Calculations on MgNbB<sub>4</sub> (space group Pmma) with linear response in r2SCAN yield an electron-phonon coupling constant λ of 0.27.
With HSE, we obtain for GeSi<sub>3</sub> (space group R3m) a calculated bandgap of 1.1 eV.
Calculations on AgUS3 (space group R-3) with r²SCAN yield a largest atom-resolved magnetic moment of 1.23 Bohr magnetons, a magnetization of 0.00 T and a FM stabilisation energy against the most favourable competing order of -13 meV per magnetic atom.
Calculations on RaTaNbSe<sub>4</sub> (space group Pbcm) with HSE yield an E<sub>form</sub> of -1.3 eV atom⁻¹.
Calculations on a (211)-oriented TiRe<sub>2</sub>Al surface (space group Fm-3m) with r²SCAN yield an electron work function of 4.2 eV.
Calculations on Cs<sub>4</sub>Ge<sub>3</sub>Si (space group P-43n) with r²SCAN yield a bulk modulus of 13 GPa.
Calculations on WCoPt (space group Imm2) with r²SCAN yield a shear modulus G of 125 GPa and a Young's modulus of 325 GPa.
Calculations on Bi2SeS2 (space group Pnma) (gap: own, wavelength: 365, period: 100, width: 30, height: 150) with Meep, on r2SCAN yield a polarization extinction ratio (PER) of the wire grid at 365 nm of 47.5 dB and a wire-grid transmittance T at λ = 365 nm of 60 %.
When Pb3O4 (P42/mbc) is measured, the density is 8.92 g/cm³ (tetragonal, 298 K) and the cohesive energy is 3.3927 eV per atom (tetragonal, 0 K). Calculations on minium (Pb<sub>3</sub>O<sub>4</sub>) with r²SCAN yield a density ρ of 8.64 g/cc, an energy relative to competing phases of -25 meV atom⁻¹ and an E<sub>coh</sub> per atom of 3.97 eV atom⁻¹.
Calculations on TaNb<sub>2</sub>Ga<sub>2</sub> (space group P4/mbm) with r2SCAN+rVV10 yield a magnetization M of 0.0 μB/atom.
Calculations on Rb<sub>2</sub>PrInCl<sub>6</sub> (space group P2<sub>1</sub>/c) with HSE (remark: 4f levels left out) yield a calculated bandgap of 4.2 eV.
Calculations on Cu<sub>7</sub>Ge<sub>2</sub> (space group P-62m) with r²SCAN yield a logarithmic moment ω<sub>log</sub> of the Eliashberg spectral function at the r2SCAN level of 13.2 meV and a r2SCAN-calculated λ × mean-squared phonon energy of 78 meV².
With r²SCAN, we obtain for Ni<sub>2</sub>Be<sub>2</sub>P (space group P3m1) a shear modulus G of 93.4 GPa and a Young's modulus of 238 GPa.
Calculations on TaV3O6 (space group R3) with r2SCAN+U yield a largest atom-resolved magnetic moment of 2.07 Bohr magnetons, a magnetization of 0.22 T and a FM stabilisation energy against the most favourable competing order of -107.3 meV per magnetic atom.
Calculations on Mg<sub>2</sub>GaAsN<sub>4</sub> (space group I-4) (temperature: 300) with Boltzmann equation in the hybrid HSE06 yield an average lattice thermal conductivity at 300 K from the Boltzmann transport equation (HSE06) of 56.46 W/m-K, a κ<sub>L</sub> along the lowest-κ<sub>L</sub> direction (HSE06, 300 K) of 54.7 W/m-K, a ratio of maximum to minimum directional lattice thermal conductivity at 300 K from the Boltzmann transport equation with HSE06 of 1.10, an avg. phonon linewidth/frequency (300 K, BTE, HSE06) of 0.43 % and a wave-like tunneling fraction of κ<sub>L</sub> at 300 K from the Boltzmann transport equation with HSE06 of 0.20 %.
Calculations on Gd<sub>3</sub>Al<sub>5</sub>O<sub>12</sub> garnet with r²SCAN yield a bulk modulus of 185 GPa.
Calculations on 2H-CuAlO<sub>2</sub> (space group P6<sub>3</sub>/mmc) with the Bethe-Salpeter equation for an X-ray absorption spectrum (on r2SCAN's bands) yield a BSE absorption cross-section at the first O K-edge peak of 1.05 Mb.
With r²SCAN, we obtain for ZnSi<sub>4</sub>C<sub>3</sub>N<sub>2</sub> (space group Cmc2<sub>1</sub>) an E<sub>form</sub> of -0.5 eV atom⁻¹.
With r2SCAN+rVV10, we obtain for the (221) surface of NO2F (space group Cmcm) a surface formation energy of 0.1 J m⁻².
With r²SCAN, we obtain for W<sub>2</sub>Tc<sub>5</sub>Ge<sub>2</sub> (space group Cmcm) a density ρ of 12.69 g/cc, an energy relative to competing phases of 56 meV atom⁻¹, an E<sub>coh</sub> per atom of 6.14 eV atom⁻¹ and a DOS at E<sub>F</sub> of 0.42 per eV per atom.
With r2SCAN+rVV10, we obtain for Cs<sub>2</sub>Te<sub>2</sub>S (space group Cc) a shear modulus G of 8 GPa and a Young's modulus of 20 GPa.
Calculations on Hf<sub>6</sub>CI<sub>12</sub> (space group R-3) with r²SCAN yield a bulk modulus of 10 GPa.
With HSE06+D3, we obtain for BaZn2As2 (space group Pnma) a calculated smallest direct gap of 0.71 eV, a density ρ of 6.29 g/cc and an energy relative to competing phases of -131 meV atom⁻¹.
Calculations on Cr<sub>2</sub>Mn<sub>6</sub>Cu<sub>3</sub>Al<sub>8</sub>Si<sub>10</sub> (space group I4/mmm) with Meep, on r2SCAN yield a polarization extinction ratio (PER) of the wire grid at 365 nm of 57.6 dB and a wire-grid transmittance T at λ = 365 nm of 59 %.
With r²SCAN, we obtain for hexagonal Mn<sub>3</sub>Ge (space group P6<sub>3</sub>/mmc) a density ρ of 7.22 g/cc, an energy relative to competing phases of 36 meV atom⁻¹, an E<sub>coh</sub> per atom of 3.51 eV atom⁻¹ and a DOS at E<sub>F</sub> of 0.59 per eV per atom.
Calculations on La<sub>3</sub>Mg (space group I4/mmm) with r²SCAN yield a volume of 33 A^3/atom.
With r²SCAN, we obtain for RbTlEr<sub>4</sub>Ta<sub>2</sub>W<sub>4</sub>O<sub>24</sub> (space group P-1) (remark: 4f moments left out) a magnetization M of 0.0 μB/atom.
With GGA-PBEsol, we obtain for ScGeO (space group P4/nmm) a volume of 15 A^3/atom.
With r²SCAN, we obtain for Rh<sub>2</sub>Zr<sub>2</sub>O<sub>7</sub> (space group Fd-3m) a volume of 11 A^3/atom.
Calculations on TiTa<sub>3</sub>B<sub>8</sub> (space group P6/mmm) (spin-orbit: if heavy) with Eliashberg theory (on r2SCAN's linear response, with PBEsol's spin-orbit correction) yield a r2SCAN-based isotropic Migdal–Eliashberg critical temperature corrected for spin-orbit interaction where applicable of 2.1 K, an anisotropic Eliashberg T<sub>c</sub> (r2SCAN, with any spin-orbit correction) of 2.4 K, an electron-phonon coupling constant λ of 0.49, an Allen–Dynes logarithmic average frequency of 32.9 meV, a Sommerfeld coefficient γ (r2SCAN, SOC-corrected where applicable) of 10.64 mJ/(mol K²) and an intrinsic London penetration depth from r²SCAN, with any correction for spin-orbit coupling of 32 nm.
Calculations on ZnMn<sub>2</sub>WN<sub>4</sub> (space group Pmn2<sub>1</sub>) with HSE yield a calculated bandgap of 3.0 eV.
With GGA-PBEsol, we obtain for Pd2Ag11Zn7 (space group P4/mmm) a magnetization M of 0.0 μB/atom.